Calculated properties

| Crystal | Functional | Interatomic distance R(Hf-H) of the newly created bond in the first product [Å] | Mayer's bond order for the new hafnium-hydrogen bond in the first-listed product | Partial atomic charge (Hirshfeld) on Hf in product 1 [e] | d(Si–Cl) of the new bond in the second product [Å] | MBO(Si–Cl) for the new bond in the second product | Hirshfeld charge on Si in the second product [e] |
|---|---|---|---|---|---|---|---|
| the gas-phase ligand exchange HfH3Cl + SiH4 → HfH4 + SiH3Cl | ωB97X-D3(BJ) | 1.85 | 0.96 | 0.76 | 2.05 | 1.13 | 0.34 |